{"compound": "trigonal Pd2Pt3Zn4", "space_group": "P-3m1", "method": "r2SCAN", "computed band gap [eV]": 0.00}
{"compound": "La2AuGe", "space_group": "P21/m", "method": "r2SCAN", "computed band gap [eV]": 0.00}
{"compound": "K2NaPuBr6", "space_group": "P21/c", "method": "r2SCAN+rVV10", "computed band gap [eV]": 1.10}
{"compound": "monoclinic Cr2Pd4Au3", "space_group": "C2/m", "method": "r2SCAN", "computed band gap [eV]": 0.00}